[r2SCAN+rVV10] Si(100)-(2×1) passivated with one Cl per dimer atom (two per dimer), etch step (*Si)2(*SiCl)Si• + C2F6(g) → (*Si)2(*SiCl)SiF + CF3(CF2)(g) (the dangling bond taking F from C2F6), periodic surface cell, 1.18 nm² in area (remark: not checked against measurements): adsorption energy before reaction (negative if bound) = -0.25 eV, reaction energy (from the separated reactants to the separated products) = -0.43 eV, reaction energy (from the separated reactants to the adsorbed products, before desorption) = -0.68 eV, desorption energy of the gaseous product = 0.26 eV